{"formula": "reaction MoCp2(NH)* → MoCp2* + NH* on Mo/N-terminated β-Mo2N(001)", "xc": "harmonic transition-state theory on optB88-vdW//rev-vdW-DF2", "remark": "the same calculation in rev-vdW-DF2 missed its lab check on barriers; the program warned about an electronic state; the barrier may be far too high, as the path may not begin at the reactant's lowest pose", "log10 of the forward rate constant in s⁻¹ (200 °C)": 6.2, "log10 of the forward rate constant in s⁻¹ (300 °C)": 7.4, "log10 of the forward rate constant in s⁻¹ (400 °C)": 8.2}